Calculated properties

PBEsol ΔSCF on r2SCAN+rVV10 geometries predicts that a C atom (in C2H6Al; bonded to 3 H and Al; C-Al 1.98 Å) of the adsorbed product of the step AlMe3 → AlMe2* + Me* on bare InAs(110) (coverage 0.64 per nm²) (remark: its lab check passed, but had no case like this; the product may have lower forms) has a core-level C 1s binding energy (from the vacuum level of the adsorbate-free surface, calibrated to one measured line) of 288.33 eV.
r2SCAN with semicore states predicts that an O atom (bonded to 1 Ga and 2 Zn at 1.84 to 1.90 Å) in amorphous Ga-Zn oxide (Ga:Zn = 1:2) (defect-free, quenched sample 3) (remark: such values missed their lab check; a learned potential made the glass) has a quadrupole coupling C_Q of ¹⁷O of 5.26 MHz.